First-principles data

According to PBEsol, a (010) film of WPt3Ni (about 14 Å thick (on the ordered crystal's own axes), with Au for the outermost Pt) has a mean density of states in a window of roughly ±0.2 eV centred on EF of 0.828 states/eV per atom.
At the r2SCAN+SOC level, a (110)-oriented tetragonal BaCa2Mg surface in P4/mmm (film thickness 5.5 Å) shows a surface energy per unit area of 0.43 J/m2.
At the PBEsol level, the (010) surface of K2PdF3Br in Amm2 (14.8 Å film) shows a conduction band minimum below the vacuum level of 3.75 eV.
At the HSE06 level, a (100)-oriented tetragonal Ag2Zn2Sn surface in P4/mbm (film thickness 11.8 Å) (remark: doubtful) shows a mean density of states in a window of roughly ±0.2 eV centred on EF of 0.271 states/eV per atom.
According to HSE06, the (010) surface of Pd2NiTe4 in C2/m (10.2 Å film) has a mean density of states in a window of roughly ±0.2 eV centred on EF of 0.453 states/eV per atom.
According to SOGGA11, rhombohedral Sc2AsPO6 in R3m has a bulk modulus K of 69 GPa.
At the PBEsol level, C substituting for B (3-fold site) in TaMn2B4 in Immm (1 in 20) shows a substitutional energy of 1.93 eV.
According to HSE06, a (100)-oriented tetragonal Nb4SiBi2 surface in I4/mcm (film thickness 10.5 Å) has a work function φ of 4.36 eV.